Calculated properties

With GGA-PBEsol, we obtain for MgCo3O4 (P2/m, #10) (uniaxial [010] strain of -1.2%) a unit-cell parameter a of 3.044 Å, a cell length b of 2.828 Å, a lattice parameter c of 8.299 Å, a density ρ of 6.187 g/cc, an average nearest-neighbor distance of 2.054 Å and a smallest first-neighbour distance of magnesium of 2.078 Å.
Calculations on Sr3CdNb2O9 (P-3m1, #164) with GGA-PBE yield a density ρ of 5.440 g/cc, an average nearest-neighbor distance of 2.141 Å, a unit-cell parameter a of 5.802 Å, a lattice parameter c of 7.382 Å and an average nearest-neighbor distance at the 6-coordinate Cd site of 2.237 Å.
With EAM (force field), we obtain for Cu2Al3 (P-3m1, #164) ((0001) plane strained biaxially by +1.6%, remaining dimensions unchanged) (remark: without LO-TO splitting) a top zone-centre optical mode of 282 cm^-1.
With GFN1-xTB (tight binding), we obtain for ordered WS0.75Se1.25 (P3m1, #156) (uniaxial [0001] strain of +2.25%) a strain-induced change in total energy of 1.990 meV atom⁻¹ and a tension-positive uniaxial stress of 1.472 GPa.